Simulation summary

gas-phase ion-pair formation e⁻ + InHEt → InH⁻ + C2H5⁺ + e⁻ by B2GP-PLYP-D3(BJ)//ωB97X-D3(BJ) (remark: not checked against measurements) → reaction threshold energy from thermochemistry at 0 K 8.72 eV